ωB97X-D3(BJ) run on gas-phase HF activation by W(CO)₅ through oxidative addition to yield WHF(CO)₅ (remark: the path may end in a higher isomer of the product) finished: q_Hirshfeld(W) in the product = 0.13 e